rev-vdW-DF2 predicts that Cd4GeS5 (No. 139) (remark: doubtful: it includes the strain energy of another functional's geometry) has a ΔHf of -0.63 eV per atom. SCAN predicts that Sn5Ge2Si3 (No. 44) (remark: doubtful: it includes the strain energy of another functional's geometry) has a ΔHf of 0.14 eV per atom. LDA predicts that Cd3Sc3Bi3SeS2 (Cm) has a ΔHf of -0.49 eV per atom. SCAN gives NiAlP (F-43m) a ΔHf of -0.61 eV per atom. PBEsol predicts that RuGaGe (No. 216) has a ΔHf of -0.08 eV per atom. PET-OMat-S (machine-learned potential) gives VRuSi (No. 107) a ΔHf of -0.47 eV per atom. MS-B86bl gives InGa3PAs3 (No. 156) (remark: doubtful: it includes the strain energy of another functional's geometry) a ΔHf of -0.28 eV per atom. r²SCAN+SOC gives Mg4ZnS4Te (No. 44) (remark: doubtful: it includes the strain energy of another functional's geometry) a ΔHf of -1.36 eV per atom. optB88-vdW gives PdAuZn (No. 107) a ΔHf of -0.33 eV per atom. OFR2 gives Ba2In (No. 140) (remark: doubtful: it includes the strain energy of another functional's geometry) a ΔHf of -0.33 eV per atom. WC predicts that BaFe2O6 (P-31m) (remark: not the ground state; doubtful: it includes the strain energy of another functional's geometry) has a ΔHf of -1.56 eV per atom. HSE06 predicts that SrCuSb (No. 187) (remark: doubtful: it includes the strain energy of another functional's geometry) has a ΔHf of -0.81 eV per atom. PBEsol gives NbRhCo4 (F-43m) a ΔHf of -0.16 eV per atom. PBEsol predicts that MgLaRhSi2 (No. 119) has a ΔHf of -0.76 eV per atom. TM gives CdZnSn2Sb4 (I-4) (remark: doubtful: it includes the strain energy of another functional's geometry) a ΔHf of 0.04 eV per atom. PBEsol predicts that BiTeO (I4/mmm) has a ΔHf of -0.69 eV per atom. HSE06 gives Ti3Mo4 (No. 160) (remark: doubtful: it includes the strain energy of another functional's geometry) a ΔHf of -0.07 eV per atom. r²SCAN predicts that KAgCdSeS (P-1) has a ΔHf of -0.81 eV per atom. SCAN+rVV10 gives Mg2PtZn3 (R-3m) a ΔHf of -0.56 eV per atom. r²SCAN gives Ti6Sn2O (Fm-3m) a ΔHf of -0.87 eV per atom. PBEsol predicts that TaPt (No. 123) has a ΔHf of -0.67 eV per atom. r²SCAN gives Ti3Pb (No. 194) a ΔHf of -0.12 eV per atom. HSE06 gives NbMo2VSi4 (No. 25) (remark: doubtful: it includes the strain energy of another functional's geometry) a ΔHf of -0.29 eV per atom. PBEsol predicts that MgBeCu2F8 (No. 2) has a ΔHf of -2.33 eV per atom.